Computed values

PBEsol ΔSCF on HSE06 geometries run on nitrided SiO2 on Si(001), Si atom (bonded to 1 N at 1.76 Å and 3 Si at 2.35 to 2.52 Å; 1.2 Å into the Si from the interface) in a stack (remark: atoms' shifts narrowly missed their lab check; one small model of the interface; the frozen core made Si's shifts 12% too large in test molecules) finished: core-level Si 2p binding-energy shift (relative to the mean line inside the Si) = 0.72 eV, initial-state part of the Si 2p shift (relative to the mean line inside the Si) = 0.52 eV, final-state (screening) part of the Si 2p shift (relative to the mean line inside the Si) = 0.20 eV